HSE06 predicts that In substituting for Mg in Mg2VO4 [Fd-3m] (1 in 8) (remark: doubtful: the cell's symmetry or starting geometry may have kept it from a lower structure) has a N(E) within ~0.4 eV of EF of 0.077 states/eV per atom and a largest atomic spin magnetic moment of 1.599 Bohr magnetons.
TASK gives the point defect V_Se^0 in PtY8Se3S4 [R-3m, #166] (32-site supercell) a N(E) within ~0.4 eV of EF of 0.438 states/eV per atom.
r2SCAN gives Cr2PtRh5 [P4/mmm] (far pair) a N(E) within ~0.4 eV of EF of 1.015 states/eV per atom, a spin polarisation near the Fermi level of 27.22 %, a net spin magnetic moment per cell of 7.505 Bohr magnetons, a largest atomic spin magnetic moment of 2.821 Bohr magnetons and a binding energy Eb of the defect pair (negative for attraction) of 0.032 eV.
PBEsol gives Mg substituting for Ti in TiCu2 [Fd-3m] (1 in 8) a N(E) within ~0.4 eV of EF of 1.025 states/eV per atom, a spin polarisation near the Fermi level of 25.07 %, a net spin magnetic moment per cell of 10.37 Bohr magnetons and a largest atomic spin magnetic moment of 1.128 Bohr magnetons.
PBEsol gives the point defect V_Ru^0 in RuMoTi2 [P4/mmm, #123] (32-site supercell) a N(E) within ~0.4 eV of EF of 0.939 states/eV per atom.
HISS predicts that the point defect Os_Fe in PtFeHf4 [P4/mcc, #124] (on 1 of 4 sublattice sites) has a N(E) within ~0.4 eV of EF of 0.637 states/eV per atom.
PBEsol predicts that the point defect Na_K^0 in MgZn2-type Na2K (36-site supercell) has a N(E) within ~0.4 eV of EF of 0.569 states/eV per atom.
BLYP gives MoVTa [Imma, #74] a N(E) within ~0.4 eV of EF of 0.647 states/eV per atom.
TM predicts that the point defect Sc_Ti in Cu3Au-type Ir3Ti (on 1 of 8 sublattice sites) has a N(E) within ~0.4 eV of EF of 0.770 states/eV per atom.
PBEsol gives Pb substituting for Al (next to 6 Al, 2 Fe and 4 La) in LaFeAl4 [Pmma] (1 in 16) a N(E) within ~0.4 eV of EF of 0.527 states/eV per atom.
PBEsol predicts that Co3Si [P63/mmc, #194] has a N(E) within ~0.4 eV of EF of 1.350 states/eV per atom.
BEEF-vdW gives Zn3Ga5 [R-3m] (remark: doubtful) a N(E) within ~0.4 eV of EF of 0.381 states/eV per atom.
r2SCAN+SOC gives the point defect N_S in famatinite Cu3SbS4 [I-42m, #121] (x_N = 6.25%) a N(E) within ~0.4 eV of EF of 0.321 states/eV per atom.
SOGGA gives the point defect Ge_B (next to 3 N) in B5N4As [Imm2, #44] (on 1 of 25 sublattice sites) a N(E) within ~0.4 eV of EF of 0.050 states/eV per atom.
r2SCAN gives O substituting for P (site 2 of 6) in GaB5P6 [P3m1] (16.7% O) a N(E) within ~0.4 eV of EF of 0.122 states/eV per atom.
HSE06 gives the point defect Al_Ir^0 in Al4Cu2AgIr [P3m1, #156] (32-site supercell) a N(E) within ~0.4 eV of EF of 0.216 states/eV per atom.
r2SCAN-L predicts that Si substituting for B (site 3 of 4) in Al4B4N7P [Pm] (25% Si) has a N(E) within ~0.4 eV of EF of 0.084 states/eV per atom.
optPBE-vdW predicts that the point defect Mo_Nb in In2CuNb [P4/mmm, #123] (on 1 of 8 sublattice sites) has a N(E) within ~0.4 eV of EF of 0.435 states/eV per atom.
BLYP predicts that W3V [Immm, #71] (remark: doubtful: the average over energy may be far from the value at the Fermi level itself, and can even change the other way) has a N(E) within ~0.4 eV of EF of 0.475 states/eV per atom.
r2SCAN predicts that Ga3Cu3TiHf2 [Amm2, #38] has a N(E) within ~0.4 eV of EF of 0.383 states/eV per atom and an enthalpy of mixing ΔH_mix from the P-62m end members HfCuGa and TiCuGa of 3.482 meV atom⁻¹.
r2SCAN+D3(BJ)-ATM gives the point defect Ge_Si in Nb3Si2 [P4/mbm, #127] (on 1 of 12 sublattice sites) a N(E) within ~0.4 eV of EF of 0.537 states/eV per atom.
HSE06 predicts that the point defect N_O (next to 5 Ba and 1 La) in LaBa4O5 [I4, #79] (on 1 of 15 sublattice sites) has a N(E) within ~0.4 eV of EF of 0.166 states/eV per atom.
r2SCAN predicts that the point defect P_Si (site 5 of 6) in Si3C [P-1, #2] (on 1 of 24 sublattice sites) has a N(E) within ~0.4 eV of EF of 0.135 states/eV per atom.
HISS gives the point defect Ge_In in In2Ag3Au8 [Cmmm, #65] (on 1 of 4 sublattice sites) a N(E) within ~0.4 eV of EF of 0.254 states/eV per atom.